With DFT-HSE06, we obtain for rhombohedral PdAgF3 [#167] a theoretical band gap of 3.44 eV.
Calculations on monoclinic WTi3N6 [#8] with DFT-r2SCAN yield a theoretical band gap of 0.00 eV.